| Compound | Case | Theory | Remark | Result |
|---|---|---|---|---|
| interstitial H in non-crystalline In-Ti oxide of metal ratio In:Ti = 5:1 | number of atoms: 155, sample index: 2 | DD-PBE0 | a learned potential made the glass; the activation energy is too high, to judge by measurements on In-Ga-Zn oxides | Em (long-range, from the deepest site), q = +1 1.54 eV |
| hydrogen interstitial defect in amorphous In-Ga-Sn oxide of metal composition In:Ga:Sn = 4:1:1 | number of atoms: 155, sample index: 6 | HSE06 | a learned potential made the glass; the activation energy is too high, to judge by measurements on In-Ga-Zn oxides | Em (long-range, from the deepest site), q = +1 1.54 eV |
| hydrogen interstitial defect in amorphous In-Ga-Zn oxide of metal composition In:Ga:Zn = 5:1:3 | number of atoms: 168, sample index: 4 | DD-PBE0 | a learned potential made the glass; the activation energy is too high, to judge by measurements | Em (long-range, from the deepest site), q = +1 1.20 eV |
| interstitial H in non-crystalline In-Sn oxide of metal ratio In:Sn = 9:1 | number of atoms: 153, sample index: 6 | HSE06 | a learned potential made the glass; the activation energy is too high, to judge by measurements on In-Ga-Zn oxides | Em (long-range, from the deepest site), q = +1 1.47 eV |
| low-density amorphous InGaZnO4 (mass density 4.75 g/cm³) containing an H_i defect | number of atoms: 168, sample index: 4 | HISS | a learned potential made the glass; the activation energy is too high, to judge by measurements | Em (long-range, from the deepest site), q = +1 1.33 eV |
| interstitial H in amorphous In2O3 (in cells of 150 atoms) | mean over samples | DD-PBE0 | a learned potential made the glass; the activation energy is too high, to judge by measurements on In-Ga-Zn oxides | Em (long-range, from the deepest site), q = +1 1.35 eV |
| hydrogen interstitial defect in amorphous In-Si-Zn oxide of metal composition In:Si:Zn = 3:1:2 | number of atoms: 145, sample index: 1 | DD-PBE0 | a learned potential made the glass; the activation energy is too high, to judge by measurements on In-Ga-Zn oxides | Em (long-range, from the deepest site), q = +1 1.28 eV |
| interstitial H in non-crystalline Sn-Zn oxide of metal ratio Sn:Zn = 1:2 | number of atoms: 154, sample index: 5 | HSE06 (relaxed in HSE06) | a learned potential made the glass; the activation energy is too high, to judge by measurements on In-Ga-Zn oxides | Em (long-range, from the deepest site), q = +1 1.22 eV |
| interstitial H in non-crystalline In-Si oxide of metal ratio In:Si = 5:1 | number of atoms: 155, sample index: 6 | r²SCAN | a learned potential made the glass; the activation energy is too high, to judge by measurements on In-Ga-Zn oxides | Em (long-range, from the deepest site), q = +1 1.62 eV |
| interstitial H in amorphous In-W oxide (In:W = 14:1) | 156-atom sample no. 4 | DD-PBE0 | a learned potential made the glass; the activation energy is too high, to judge by measurements on In-Ga-Zn oxides | Em (long-range, from the deepest site), q = +1 1.16 eV |
| vacant O site in amorphous Ga–Zn oxide (Ga:Zn = 5:1) | number of atoms: 174, sample index: 4 | HISS | a learned potential made the glass; not checked against measurements; corrected for the glass's own relaxation | Em (long-range, from the deepest site), q = +2 2.02 eV |
| hydrogen interstitial defect in amorphous In-Al-Zn oxide of metal composition In:Al:Zn = 3:1:2 | number of atoms: 154, sample index: 1 | HSE06 | a learned potential made the glass; the activation energy is too high, to judge by measurements on In-Ga-Zn oxides | Em (long-range, from the deepest site), q = +1 1.33 eV |